Calculated properties

- Gd2MoO6 in I41/acd: r2SCAN % change in a per 1% change in cell volume 0.38, percentage change in lattice constant c for a volume change of 1% 0.24
- Al3C3Tm in P63/mmc, No. 194: r2SCAN mean LO phonon frequency ωLO 46 meV